Calculated properties

crystal; symmetry; system; theory; remark; highest Γ-point phonon frequency [cm-1]
hexagonal YCo3B2; P6/mmm; at 20 GPa; DFT-LDA; without LO-TO splitting; 727
tetragonal ZnGa2SnN4; I-42m; -; GGA-PBEsol; without LO-TO splitting; 653
rhombohedral Al5N4; R-3m; -; rVV10; without LO-TO splitting; 782
orthorhombic ruthenium dinitride (RuN2); Pnnm; -; GGA-PBEsol; without LO-TO splitting; 1013